Computed values

crystal  case  functional  calculated direct band gap [eV]
tetragonal barium tungstate  (0 0 1)-oriented surface, 9.7 Å film  optB88-vdW  4.428